formula; space group; system; functional; remark; surface energy per unit area [J m⁻²]
RhGaO₃ (0001) surface; P6₃/mmc, No. 194; -; r2SCAN; may be polar; 1.41
Ti2NbAl3; Cmmm; (100) surface; r2SCAN; -; 1.84
In₆Mg₂₅PbAg₈Te₄₀ (101) surface; P4̄, No. 81; -; r²SCAN+rVV10; perhaps lowered by a distortion; 0.50
Be₃Mo₂Si (311) surface; P4₃32, No. 212; -; r2SCAN; -; 2.70
Pt₄NiCo₃ (113) surface; P4mm, No. 99; -; r2SCAN; -; 2.12
Ti₂NiS₄ (103) surface; C2/m, No. 12; -; r2SCAN; -; 0.50
Sc2InGe2; P4/mbm; (100) surface, another cut; r2SCAN; -; 0.74
Ag₁₃Ni₄₈Ge₁₇ (0001) surface; P3, No. 143; -; r2SCAN; -; 0.83
PtGe₂O₆ (111̄) surface; P2₁/c, No. 14; -; r2SCAN; -; 1.29
Mn₄SiBi₂ (110) surface; I4/mcm, No. 140; -; r2SCAN; -; 0.55
SnNb₃Ti₅O (031) surface; C222₁, No. 20; -; PBEsol; -; 2.16
cadmium niobate (213) surface; I4̄2d, No. 122; -; r2SCAN; -; 1.15
fluorite-type cobalt disilicide (331) surface; Fm3̄m, No. 225; ISPIN = 1; r2SCAN; -; 1.88
NaMoO3; Cmcm; (130) surface; r2SCAN; -; 0.80
GaNbGe (101) surface; Fdd2, No. 43; -; r2SCAN; -; 1.71
Mg2Zr3N5; Immm; (013) surface; PBEsol; -; 1.73
Hf₄Tl₂N₃ (0001) surface; P3̄m1, No. 164; -; r2SCAN; -; 0.45
TiSi₂O₆ (103) surface; P4₃2₁2, No. 96; -; r2SCAN; -; 1.42
Al₅Cu₂Mn₉ (100) surface; P4mm, No. 99; -; r2SCAN; -; 1.73
TiSi₂N₄ (0001) surface; P3̄m1, No. 164; -; r2SCAN; -; 0.06
VZnBiCaO₆ (010) surface; Ama2, No. 40; -; r2SCAN; perhaps lowered by a distortion; 0.66
V₁₂SnMg₅O₃₆ (110) surface; C2/m, No. 12; -; r2SCAN; -; 0.75
Nb₃BiLi₄O₁₂ (0001) surface; R3, No. 146; -; r2SCAN; may be polar; 1.16
Sr8Ti7SiO24; R-3; (10-11) surface; r2SCAN; -; 1.22